{"formula": "C dangling-bond centre (C adatom over second-layer C, three Si neighbours) near the SiO2 interface of polar-face 4H-SiC", "case": "0.5 Å into the amorphous SiO2 from interface 1, the Si face, (0001), of 4H-SiC against SiO2, total charge 0, reaction: C• + HF → C-F + H", "xc": "HISS", "remark": "one path at one site in one model; a route with other bond changes is lower; the released atom ends up bonded, not free; an end point may not be fully relaxed; the climb out of an intermediate well exceeds this barrier; more than one step, with one saddle converged; not checked against measurements", "reverse barrier [eV]": 2.32}
{"formula": "oxygen vacancy (V_O) close to the interface between amorphous HfO2 and amorphous SiO2", "case": "0.3 Å into the amorphous SiO2 from interface 2, total charge +1, reaction: H in the O vacancy → the vacancy + H on a nearby anion", "xc": "r²SCAN", "remark": "one path at one site in one model; the end is hardly a minimum; not checked against measurements", "reverse barrier [eV]": 0.02, "reaction energy (final less initial state) [eV]": 2.33}
{"formula": "SiO2 on pseudomorphic Si0.75Ge0.25(001) with the in-plane lattice constant of Si", "case": "Si dangling bond (backed by two Si and one Ge, a model of the Pb1 centre) near the interface, 1.0 Å into the Si0.75Ge0.25 from interface 1, total charge +1, reaction: Si-F → bare Si + F in a nearby bond", "xc": "HSE", "remark": "one path at one site in one model; the bonds that change differ from those named; the products have a lower arrangement; not checked against measurements", "reverse barrier [eV]": 0.06}
{"formula": "GaN(0001) with 3 Cl per 4 outermost Ga atoms", "case": "etch step *GaCl + HF(g) → *GaCl-F + H (on 1 N) (HF splitting its H-F bond), at a site where one Ga atom starts bonded to N at 1.94, N at 1.95, N at 1.97, Cl at 2.17 Å, 1.05 nm² cell", "xc": "HSE06-D3(BJ)//r²SCAN+rVV10", "remark": "not checked against measurements; a barrierless path may exist; a higher saddle may lie on the way; the polar slab has an unscreened field; the saddle covers only a later part of the step; the saddle covers only part of the step", "reverse barrier [eV]": 0.56}